First-principles data

| Crystal | Symmetry | Functional | Result | measured |
|---|---|---|---|---|
| Ba2YSb2 | Ibam | r2SCAN+rVV10 | Y–Sb nearest-neighbor distance 3.05 Å; Ba–Sb nearest-neighbor distance 3.47 Å | - |
| orthorhombic BaAg2SnS4 | I222, no. 23 | r2SCAN | E_hull 0.0 meV/atom; cohesive energy 3.79 eV atom⁻¹; density 4.90 g/cm3; ΔHf (incl. SOC) -0.928 eV atom⁻¹ | density = 4.99 g/cm³ (orthorhombic, single crystal, X-ray density) |
| tetragonal Sr2Pt4Ge3As | P-4m2, no. 115 | r2SCAN | Fermi-level DOS including spin-orbit effects 0.44 per eV per atom | - |
| Ho4O4(BO3)Cl | P21/c | r2SCAN | energy offset between the first and second valence bands 0.00 eV | - |
| rhombohedral In4GaSn2 | R-3m, no. 166 | r2SCAN | E_form 0.07 eV atom⁻¹ | - |
| monoclinic K3Bi2(AsO4)3 | C2/c, no. 15 | r2SCAN | effective mass of electrons 1.30 m_0 | - |
| hexagonal Hf6GeBi2 | P-62m, no. 189 | r2SCAN | ratio of absorption cross-section to particle volume for a small sphere suspended in water at wavelengths of 400 to 700 nm 16 μm²/μm³; ratio of absorption cross-section to particle volume for a small sphere suspended in water at wavelengths of 700 to 1350 nm 3.7 μm²/μm³ | - |
| monoclinic Ni3S | C2, no. 5 | r2SCAN | resistivity × MFP, worst axis 21.8 ×10⁻¹⁶ Ω m²; spin polarization of the current 23 % | - |